compound & case & theory & remark & shift of the vacuum level from the unmodified surface (against the potential deep in the slab) [eV] \\
\hline
initially bare tetragonal SrTiO3(001), TiO2-ended, after replacing 2.5 O per nm² by S & 1.21 nm² cell & rev-vdW-DF2//r²SCAN+rVV10 & a rebuilt layer, which a real surface needn't reach & -0.18 \\
4H-SiC(11$\bar{2}$0) + 11.2 HF/nm² (adsorbed on the bare surface) & 1.07 nm² cell & HSE06//r²SCAN+rVV10 & a rebuilt layer, which a real surface needn't reach; r2SCAN+rVV10 missed its lab check on level shifts & 1.01 \\